r2SCANh+SOC gives Ca3Sn2PbTe6 (C2/m, no. 12) an enthalpy of mixing ΔH_mix from the P4/mmm end members CaSnTe2 and CaPbTe2 of -0.253 meV atom⁻¹.